monolayer MoS2, after adsorbing 8.6 O per nm², 1.40 nm² cell
functional: r2SCAN+rVV10
remark: a rebuilt layer, which a real surface needn't reach; from a provisional projection
mean ICOHP of the intact back bonds to S before the modification (surface Mo bonded to 1 O of the added atoms): -3.46 eV
mean ICOHP of the intact back bonds to S after the modification (surface Mo bonded to 1 O of the added atoms): -3.58 eV